First-principles data

tetragonal TbScGe (#139) by r²SCAN → ε_2^inter(3 eV) 10, ε_2^inter(5 eV) 9.3
tetragonal Y2Ni3IrSi4 (#115) by r²SCAN → ε_2^inter(3 eV) 12, ε_2^inter(5 eV) 8.1
monoclinic Ni5Cu2Ga2 (#12) by r²SCAN → ε_2^inter(0.5 eV) 83, ε_2^inter(0.75 eV) 61, ε_2^inter(1 eV) 47, ε_2^inter(1.25 eV) 32, ε_2^inter(1.5 eV) 25, ε_2^inter(2 eV) 16
tetragonal Ag3GeS4 (#121) by r²SCAN → ε_2^inter(3 eV) 2.2, ε_2^inter(5 eV) 5.1